crystal & space group & method & computed bandgap [eV] \\
\hline
LiMoS2 & P-1 & DD-r2SCANH with spin-orbit coupling & 1.56 \\
La3N2Cl3 & Cmcm & HSE06 & 2.25 \\
Ag2MgSiTe4 & I-4 & r2SCANh & 1.88 \\
HgNi8Co3(PO4)8 & P1 & r2SCAN+U & 3.52 \\
TaMo7F48 & Immm & HSE06+D3 & 0.99 \\
ScMgMo & P4/nmm & r2SCAN & 0.00 \\
ordered CdTe0.25S0.75 & P-43m & DD-r2SCANH with spin-orbit coupling & 1.87 \\
Ca2FeMoO6 & P21/c & HSE06 & 0.00 \\